H at the (11-23)[1-100] symmetric tilt boundary in hexagonal close-packed Ru, interstitial, 1.21 solute atoms per nm² by LAK + Landauer transport (remark: the same calculation in r2SCAN missed its lab check on pure metals' clean boundaries; may not be converged) → ΔRA relative to the clean boundary -0.006 fΩ m², specific resistance (resistance × area) 0.651 fΩ m², R̄ 53.3 %, ballistic Landauer conductance per unit area 0.8177 ×10¹⁵ S/m²
Cl substituting for Ni at the Σ3 (112)[1-10] symmetric tilt grain boundary in CsCl-type NiAl, 4.98 solute atoms per nm² by LAK + Landauer transport (remark: the same calculation in r2SCAN missed its lab check on pure metals' clean boundaries) → ΔRA relative to the clean boundary 1.07 fΩ m², specific resistance (resistance × area) 1.37 fΩ m², R̄ 58.9 %, ballistic Landauer conductance per unit area 0.4290 ×10¹⁵ S/m²
interstitial O at the Σ5(310)[001] STGB in CsCl-type RuAl, 3.55 solute atoms per nm² by PBEsol + Landauer transport (remark: the same calculation in r2SCAN missed its lab check on pure metals' clean boundaries) → ΔRA relative to the clean boundary 0.41 fΩ m², specific resistance (resistance × area) 2.64 fΩ m², R̄ 77.6 %, ballistic Landauer conductance per unit area 0.2935 ×10¹⁵ S/m²
S at the Σ5 (001) twist grain boundary in fcc Cu, substituting for Cu, 1.56 solute atoms per nm² by LAK + Landauer transport (remark: the same calculation in r2SCAN missed its lab check on pure metals' clean boundaries; the solute changed the boundary's structure; may not be converged) → ΔRA relative to the clean boundary 0.222 fΩ m², specific resistance (resistance × area) 0.378 fΩ m², R̄ 29.5 %, ballistic Landauer conductance per unit area 0.7785 ×10¹⁵ S/m²
Mn at the Σ3 (112)[1-10] symmetric tilt grain boundary (coherent twin) in bcc Mo, substituting for Mo, 8.22 solute atoms per nm² by LDA + Landauer transport (remark: the same calculation in r2SCAN missed its lab check on pure metals' clean boundaries; the solute changed the boundary's structure; the functionals differ widely on the added resistance; what a magnetic solute adds depends strongly on the functional; may not be converged) → ΔRA relative to the clean boundary 0.1 fΩ m², specific resistance (resistance × area) 0.738 fΩ m², R̄ 48.1 %, ballistic Landauer conductance per unit area 0.6524 ×10¹⁵ S/m²
P at the Σ5 (001) twist grain boundary in fcc Ir, substituting for Ir, 1.35 solute atoms per nm² by PBEsol + spin-orbit coupling + Landauer transport (remark: the same calculation in r2SCAN missed its lab check on pure metals' clean boundaries; may not be converged) → ΔRA relative to the clean boundary 0.069 fΩ m², specific resistance (resistance × area) 0.680 fΩ m², R̄ 56.7 %, ballistic Landauer conductance per unit area 0.8331 ×10¹⁵ S/m²
Si substituting for Sc at the Σ11 (113)[1-10] symmetric tilt grain boundary in L12 Al3Sc, 1.81 solute atoms per nm² by r2SCAN + Landauer transport (remark: this method missed its lab check on pure metals' clean boundaries; the solute changed the boundary's structure; may not be converged) → ΔRA relative to the clean boundary -0.24 fΩ m², specific resistance (resistance × area) 1.50 fΩ m², R̄ 46.2 %, ballistic Landauer conductance per unit area 0.3085 ×10¹⁵ S/m²